We ran DFT (r2SCAN) on antiperovskite Gd₃AlC (remark: In frozen waves, with the same functional and other k-points, the mode nearest to the one at 255 cm⁻¹ lies at 270, so that frequency is doubtful) and found that its dν/dP of the highest-wavenumber mode is 4.7 cm-1/GPa, its mode Grüneisen parameter γ of the highest optical phonon is 1.38, its minimum mode Grüneisen parameter for frequencies at or above 50 cm-1 is -1.0 and its K is 75 GPa.
When Sr₂CuTeO₆ in I4/m is calculated with DFT (r2SCAN), the dν/dP of the highest-wavenumber mode is 6.0 cm-1/GPa, the mode Grüneisen parameter γ of the highest optical phonon is 1.09, the minimum mode Grüneisen parameter for frequencies at or above 50 cm-1 is 0.58 and the K is 129 GPa.
When BaRu₂Xe₅F₂₂ in Fmmm is calculated with DFT (r2SCAN), the dν/dP of the highest-wavenumber mode is 2.5 cm-1/GPa, the mode Grüneisen parameter γ of the highest optical phonon is 0.07, the minimum mode Grüneisen parameter for frequencies at or above 50 cm-1 is -0.01 and the K is 18 GPa.
When TiTaN₂ in P4/mmm is calculated with DFT (r2SCAN), the dν/dP of the highest-wavenumber mode is 3.5 cm-1/GPa, the mode Grüneisen parameter γ of the highest optical phonon is 2.11, the minimum mode Grüneisen parameter for frequencies at or above 50 cm-1 is 1.0 and the K is 326 GPa.